Computed values

* Cd2Zn2S3Se (R3m): SCAN+rVV10 hole mass (harmonic mean over directions) 0.356 m_e
* CaLaAgSeTe2 (Cmcm), on the lattice of SrLaAgSeTe2: DFT (PBEsol) theoretical band gap 0.96 eV
* La2MoWN6 (Pm): DFT (LDA) energy of formation -1.31 eV per atom
* scheelite CaWO4, under +3.38% shear between [110] and [001]: DFT (r2SCAN) lowest optical phonon at the zone centre (negative if imaginary) 83.98 cm⁻¹
* CaNbSbO6 (Cm): DFT (r2SCAN) (remark: without LO-TO splitting) top optical phonon 854 cm⁻¹
* YNbGa (No. 129): rev-vdW-DF2 theoretical band gap 0.00 eV
* Ca4Ta2O9 (No. 176): r2SCAN50 theoretical band gap 9.54 eV
* SrPb3S4 (No. 166), [1-100] axis strained uniaxially by +0.5%: DFT (PBEsol) (remark: without LO-TO splitting) top optical phonon 244 cm⁻¹
* MgIrPtZn (No. 216): DFT (PBEsol) volume 14.1 Å³ per atom
* RbMgAuSe2 (No. 13), same cell size and shape as KMgAuSe2: DFT (PBEsol) (remark: without LO-TO splitting) top optical phonon 315 cm⁻¹
* Sr2CdCl6 (No. 162), pressure: 1.5 GPa: HSE06+D3 theoretical smallest direct gap 5.294 eV
* BaSr3Co2Pd2N2 (No. 69): SevenNet-0 (machine-learned potential) elastic Debye temperature 240.1 K